Simulation summary

| formula | symmetry | case | functional | remark | result |
|---|---|---|---|---|---|
| glassy GeSe | - | one He atom, most favorable site in one cell, center to nearest glass atom 3.37 Å before insertion, shortest contact after insertion 3.42 Å for He–Se, no thermal motion | r2SCAN+rVV10 | a learned potential made the glass | Bader effective charge of helium -0.02 e; max. atomic displ. (host atoms) 0.05 Å; strain energy of the glass network 0.00 eV |
| tetragonal dititanium nitride (Ti₂N) | P4₂/mnm, tetragonal | bound He–vacancy pair, with the vacancy on the Ti site,, He adjacent to 3 N | DFT (r2SCAN) | - | q_Bader(He) -0.09 e; volume of the He atom's Bader basin 5.9 Å3 |
| hexagonal dipalladium silicide (Pd₂Si) | P-62m, hexagonal | He interstitial defect (Heᵢ), most favorable site, He coordination: 9 Pd + 2 Si, host Si off-lattice | DFT (r2SCAN) | - | q_Bader(He) -0.09 e; volume of the He atom's Bader basin 5.4 Å3 |
| cubic cobalt monosilicide (CoSi) | P2₁3, cubic | He interstitial defect (Heᵢ), other low-energy He position, 1 Co + 3 Si coordination, distance to nearest ideal Co site 1.51 Å | DFT (r2SCAN) | - | q_Bader(He) -0.22 e; volume of the He atom's Bader basin 3.4 Å3 |